Simulation summary

| Formula | Method | ΔH_f [eV per atom] |
|---|---|---|
| tetragonal Ag2HgI4 | DFT (r2SCAN) | -0.34 |